Simulation summary

We ran DFT-HSE06 on a (101)-oriented K2RuCl4Br2 surface (space group I4/mmm, no. 139) (11.4 Å slab) and found that its theoretical electronic band gap is 1.56 eV.